First-principles data

We ran r2SCAN+U on Gd₂CuTiO₆ (P2₁/m, #11) and found that its maximum magnetic moment on an individual atom is 6.85 μB, its μ_0M_s is 0.00 T and its magnetic energy difference ΔE = E_other − E_FM (lowest-energy other order) is -15 meV per magnetic atom. Experiment gives YFeO3 (Pnma) a saturation magnetisation of 0.0105 T (orthoferrite, weak net moment). When orthoferrite YFeO₃ is calculated with r2SCAN+U, the maximum magnetic moment on an individual atom is 3.94 μB, the μ_0M_s is 0.00 T and the magnetic energy difference ΔE = E_other − E_FM (lowest-energy other order) is -206 meV per magnetic atom.